Compound & Symmetry & Theory & Energy of formation [eV/atom] \\
\hline
Al3 Ca1 Zn1 & I4mm & r²SCAN & -0.31 \\
BaCaMg2Sn2 & P-3m1 & r²SCAN & -0.64 \\
K2NaCoH6 & Fm-3m & r²SCAN & -0.30 \\
Ga3 Hf3 V2 & P63/mcm & r²SCAN & -0.49 \\
Ba2 F8 Np1 Tl1 & I-4m2 & r²SCAN & -3.78 \\
Ca1 I8 Li6 & Fm-3m & r2SCAN+rVV10 & -1.45 \\
magnesium chloride bromide (MgBrCl) & P21/m & r2SCAN+rVV10 & -1.96 \\
Al1 Cr1 O6 Pt1 & P42nm & r²SCAN & -1.85 \\
Cr1 V11 & Cmmm & r²SCAN & 0.01 \\
Bi2 Hf1 & Pnnm & r2SCAN+rVV10 & -0.20 \\
MgGa2Sn2 & P4/mbm & r²SCAN & 0.09 \\
AgAu3Zn5 & P63/mcm & r²SCAN & -0.18 \\
SmPdPb & P-62m & r²SCAN & -0.83 \\
stannous hydrogen phosphate (SnHPO4) & P21/c & r2SCAN+rVV10 & -1.91 \\
Ag3 Ga9 Sr1 & C2/m & r²SCAN & -0.07 \\
Hg9O2F14 & P-3 & r2SCAN+rVV10 & -1.46 \\